Calculated properties

CaEu(CN2)Br2 in Cm; r2SCAN meta-GGA; average QTAIM charge of Ca 1.60 e; average QTAIM charge of Eu 1.57 e; average QTAIM charge of C 1.73 e; average QTAIM charge of N -1.66 e; average QTAIM charge of Br -0.79 e
CeFe4Sb12 in Im-3; r2SCAN meta-GGA; average QTAIM charge of Ce 1.47 e; average QTAIM charge of Fe -0.09 e; average QTAIM charge of Sb -0.09 e
LaPdCu₂ in Cmcm, orthorhombic; r2SCAN meta-GGA; average QTAIM charge of La 1.50 e; average QTAIM charge of Pd -0.85 e; average QTAIM charge of Cu -0.33 e
Chevrel-phase SrMo₆Se₈; r2SCAN meta-GGA; average QTAIM charge of Sr 1.56 e; average QTAIM charge of Mo 0.85 e; average QTAIM charge of Se -0.83 e
Pt₇Cu₄ in P1, triclinic; r2SCAN meta-GGA; average QTAIM charge of Pt -0.22 e; average QTAIM charge of Cu 0.39 e
ZnAu₂(SO₄)₄ in Fdd2, orthorhombic; r2SCAN meta-GGA; average QTAIM charge of Zn 1.58 e; average QTAIM charge of Au 1.33 e; average QTAIM charge of S 4.05 e; average QTAIM charge of O -1.28 e
Ba₂(NO₃)(OH)₃ in P6̄2m, hexagonal; r2SCAN meta-GGA; average QTAIM charge of Ba 1.63 e; average QTAIM charge of N 0.89 e; average QTAIM charge of H 0.53 e; average QTAIM charge of O -0.96 e
SrMg₃Si₂ in C2/m, monoclinic; r2SCAN meta-GGA; average QTAIM charge of Sr 1.37 e; average QTAIM charge of Mg 1.45 e; average QTAIM charge of Si -2.86 e
La3AuSi3 in Imm2; r2SCAN meta-GGA; average QTAIM charge of La 1.38 e; average QTAIM charge of Au -1.43 e; average QTAIM charge of Si -0.90 e
Mg₂CuSn in P2₁/m, monoclinic; r2SCAN meta-GGA; average QTAIM charge of Mg 1.51 e; average QTAIM charge of Cu -1.53 e; average QTAIM charge of Sn -1.50 e
SrBi2O6 in P-31m; r2SCAN meta-GGA; average QTAIM charge of Sr 1.71 e; average QTAIM charge of Bi 2.59 e; average QTAIM charge of O -1.15 e
Ba₂Zn₃AlGe₄ in P4̄m2, tetragonal; r2SCAN meta-GGA; average QTAIM charge of Ba 1.24 e; average QTAIM charge of Zn 0.09 e; average QTAIM charge of Al 1.34 e; average QTAIM charge of Ge -1.02 e